With r2SCAN meta-GGA, we obtain for a (010) slab of Mg3CdS4 (Pmn21, No. 31) a VBM depth below vacuum of 6.65 eV.
With r2SCAN meta-GGA, we obtain for a (100) slab of Mg4As2S (I-42d, No. 122) a VBM depth below vacuum of 5.19 eV.
With r2SCAN+rVV10, we obtain for the (110) surface of In3PS3 (Pmn21) a VBM depth below vacuum of 6.33 eV.
With r2SCAN meta-GGA, we obtain for a (201) slab of silver vanadium phosphorus oxide (Ag2VO2(PO4)) (C2/m, No. 12) a VBM depth below vacuum of 6.68 eV.
With r2SCAN meta-GGA, we obtain for the (10-1) surface of La2B4O9 (P-1) a VBM depth below vacuum of 7.10 eV.
Calculations on a (0001) slab of geikielite (magnesium titanate) with r2SCAN+rVV10 yield a VBM depth below vacuum of 6.00 eV.
Calculations on a (100) slab of SiTeS (P21/c, No. 14) with r2SCAN+rVV10 yield a VBM depth below vacuum of 5.83 eV.
With r2SCAN meta-GGA, we obtain for a (010) slab of mercury peroxide (HgO2) (Pbca, No. 61) a VBM depth below vacuum of 5.26 eV.
Calculations on the (0001) surface of NaBS2 (R-3c) with r2SCAN meta-GGA yield a VBM depth below vacuum of 5.46 eV.
Calculations on a (100) slab of holmium phosphate (HoPO4) (I41/amd, No. 141) with r2SCAN meta-GGA (remark: 4f levels left out) yield a VBM depth below vacuum of 7.61 eV.
With r2SCAN+rVV10, we obtain for a (111) slab of Co2Te3O8 (C2/c, No. 15) a VBM depth below vacuum of 4.80 eV.
With r2SCAN+rVV10, we obtain for a (010) slab of C2HN7O6 (P21/c, No. 14) a VBM depth below vacuum of 8.80 eV.
With r2SCAN+rVV10, we obtain for the (411) surface of rock-salt CaO (Fm-3m) a VBM depth below vacuum of 3.91 eV.
Calculations on a (010) slab of TmMoO4 (P-1, No. 2) with r2SCAN meta-GGA (remark: 4f levels left out) yield a VBM depth below vacuum of 3.78 eV.
Calculations on the (110) surface of Bi4Si3O12 (I-43d) with r2SCAN meta-GGA yield a VBM depth below vacuum of 6.50 eV.
With r2SCAN+rVV10, we obtain for the (100) surface of MgZn2O3 (Cmc21) a VBM depth below vacuum of 6.50 eV.
Calculations on a (010) slab of Zn2SnGeN4 (Pmn21, No. 31) with r2SCAN meta-GGA yield a VBM depth below vacuum of 5.46 eV.
Calculations on a (21-1) slab of Gd2ZrO5 (P21/c, No. 14) with r2SCAN meta-GGA yield a VBM depth below vacuum of 6.09 eV.
With r2SCAN meta-GGA, we obtain for a (10-11) slab of Li2CaO2 (P-3m1, No. 164) a VBM depth below vacuum of 4.28 eV.
Calculations on a (120) slab of calcium thiogallate (CaGa2S4) (P21/c, No. 14) with r2SCAN meta-GGA yield a VBM depth below vacuum of 5.75 eV.
Calculations on a (001) slab of stannite copper cadmium germanium sulfide with r2SCAN+rVV10 yield a VBM depth below vacuum of 5.13 eV.
Calculations on a (100) slab of SnSb4Se8 (F-43m, No. 216) with r2SCAN+rVV10 yield a VBM depth below vacuum of 5.16 eV.
Calculations on a (100) slab of InAsTe3 (C2/m, No. 12) with r2SCAN meta-GGA yield a VBM depth below vacuum of 5.14 eV.
With r2SCAN meta-GGA, we obtain for the (101) surface of Ba5Ga4Se10 (Cmme) a VBM depth below vacuum of 4.77 eV.
Calculations on a (110) slab of KSr4(BO3)3 (Ama2, No. 40) with r2SCAN meta-GGA yield a VBM depth below vacuum of 3.40 eV.
Calculations on a (11-20) slab of hexagonal zinc sulfide with r2SCAN meta-GGA yield a VBM depth below vacuum of 6.37 eV. When ZnS (phase not stated) is measured, the ionisation energy is 7.6 eV.
With r2SCAN+rVV10, we obtain for the (31-1) surface of Ca2Ni3O8 (C2/m) (no spin) a VBM depth below vacuum of 5.93 eV.
Calculations on the (102) surface of Gd2Ni2O5 (P4/mmm) with r2SCAN+U yield a VBM depth below vacuum of 5.31 eV.
With r2SCAN+U, we obtain for a (110) slab of Nd3FeO6 (Cmc21, No. 36) (remark: 4f levels left out) a VBM depth below vacuum of 4.73 eV.
With r2SCAN+U+rVV10, we obtain for a (111) slab of ScMoO2 (C2/c, No. 15) a VBM depth below vacuum of 4.21 eV.
With r2SCAN+rVV10, we obtain for a (10-1) slab of Li4PdCrO6 (C2, No. 5) a VBM depth below vacuum of 5.48 eV.
Calculations on the (0001) surface of ScInTe2 (R-3m) with r2SCAN meta-GGA yield a VBM depth below vacuum of 3.66 eV.